DFT results

When an As-for-Hf substitution (AsHf) in monoclinic HfO<sub>2</sub> in P2<sub>1</sub>/c (M<sub>tot</sub> = 0 μ_B at q = -3, M<sub>tot</sub> = 1 μ_B at q = -4) is calculated with DD-r2SCAN (remark: one charge is never the lowest (negative U); the same atoms are lower as another defect; a lower electronic state was found; it has rearranged away from the named sites; one vibration describes it poorly; the host also self-traps holes; such values missed their lab check), the full width at half maximum of the emission band at 0 K for hole capture at charge -4 is 0.39 eV.